| crystal | symmetry | case | method | remark | result |
|---|---|---|---|---|---|
| SiF2N(CH3)2 adsorbed on Co/Si-terminated CoSi(100) | - | - | RPBE//rev-vdW-DF2 | the same calculation in rev-vdW-DF2 missed its lab check | formation energy referenced to gas-phase CH<sub>4</sub>, NH<sub>3</sub>, SiH<sub>4</sub>, HF and H<sub>2</sub> -1.15 eV |
| gaseous MoOCl3 | - | name: trichlorooxomolybdenum | ωB97M-V//ωB97X-D3(BJ) | - | ΔE<sub>relax</sub> (cation, neutral geometry → cation geometry) -0.38 eV; energy change on structural relaxation of the anion after vertical electron attachment -0.54 eV |
| one Pt atom on a perfect, vacancy-free 1T-SnS<sub>2</sub> ML sheet (freestanding) | - | - | rev-vdW-DF2 on r2SCAN+rVV10 geometries | the same calculation in r2SCAN+rVV10 missed its lab check | maximum binding energy over all sites, relative to the free atom (positive = bound) 4.98 eV; E<sub>TS</sub> (through-sheet penetration, free atom = 0) -2.73 eV |
| adsorbate-free Ir(111) | - | reaction Ni(CO)4 → Ni(CO)3* + CO* (dissociative adsorption), periodic surface cell, 1.02 nm² | RPBE//r2SCAN+rVV10 | r2SCAN+rVV10 missed its lab check on barriers | transition-state energy relative to the adsorbed state 0.02 eV; E<sub>TS</sub> relative to separated reactants -1.84 eV; reverse barrier 0.53 eV |
| AlBr adsorbate on Mo(111) | - | - | RPBE//rev-vdW-DF2 | the same calculation in rev-vdW-DF2 missed its lab check; some starts fell apart, so it may be short-lived | adsorption energy ΔE<sub>ads</sub> (exothermic negative) -3.14 eV; E<sub>f</sub> [reference phases: Al(s), HBr(g), H<sub>2</sub>(g)] -2.83 eV |
| one Mo atom on free-standing graphene with a 21.8° tilt boundary of pentagons and heptagons | - | where it lands, in a periodic sheet of 96 atoms | r2SCAN+rVV10 | - | electron work function at the surface on the atom's side 4.07 eV |
| Σ17 (530)/[001] symmetrical tilt grain boundary in fcc aluminum | - | - | PBEsol + Landauer transport | the same calculation in r2SCAN missed its lab check | specific resistance 0.360 fΩ m²; mean electron reflectance 34.7 %; Landauer–Büttiker conductance per unit area 0.9656 ×10¹⁵ S/m² |
| quartz (SiO<sub>2</sub>) | P3<sub>2</sub>21 | germanium dopant on a silicon site neighboring a hydrogen interstitial, q = 0, S = 1/2, approximately C1 symmetry | PBEsol on HSE06 geometries | this charge is never the stable one | total net spin on germanium atoms 0.50 electrons; total net spin on hydrogen atoms 0.00 electrons; total net spin on oxygen atoms 0.48 electrons; total net spin on silicon atoms 0.02 electrons |
| acetic acid adsorbed on bare Ge(100), with buckled dimers (p(2×2)) | - | coverage 0.78 per nm², intact | r2SCAN+rVV10 | this method missed its lab check | adsorbate binding energy E<sub>b</sub> (more negative = stronger binding) -1.00 eV |
| bare a-Al<sub>2</sub>O<sub>3</sub> | - | reaction Al* + CH3COOH(g) → Al(CH3COO)* + H* (on O) at a top Al atom (originally bonded to 3 O), 1.11 nm^2 surface supercell | ωB97M-V//r2SCAN+rVV10 | not checked against measurements; one patch of a glass that a learned potential made | reaction energy of the ligand uptake step -2.83 eV |
| elementary step Al(CH<sub>3</sub>)<sub>3</sub>Cl* + RuCl(CO)<sub>3</sub>* → Ru(CH<sub>3</sub>)Cl(CO)<sub>3</sub>* + Al(CH<sub>3</sub>)<sub>2</sub>Cl* on Al-terminated RuAl(100) | - | - | harmonic transition-state theory on rev-vdW-DF2 | this method missed its lab check on barriers; an adsorbate has partly split | log10 of the forward rate constant in site⁻¹ s⁻¹ at 200 °C and unit coverages -0.4; log10 of the forward rate constant in site⁻¹ s⁻¹ at 300 °C and unit coverages 2.0; log10 of the forward rate constant in site⁻¹ s⁻¹ at 400 °C and unit coverages 3.7 |
| bare Rh(111) substrate | - | ordered monolayer of the phosphonic acid C12H27O3P (R-PO(OH)2 → RPO3H* + ½ H2, R = dodecyl), molecular coverage 3.22 nm⁻², 1 per periodic cell | BEEF-vdW on rev-vdW-DF2 geometries | this kind of calculation missed its lab check; such changes were mostly too negative | work function shift ΔΦ on coating -1.22 eV |